Calculated properties

AgCl, film, in (001) orientation,, roughly 8 Å in thickness, outermost Ag sites occupied by Na
functional: PBEsol
ionization potential: 4.6 eV

MgCd2O3 (space group Cc), (0 1 0) facet, 15.6 Å slab
functional: HISS
ionization potential: 7.0 eV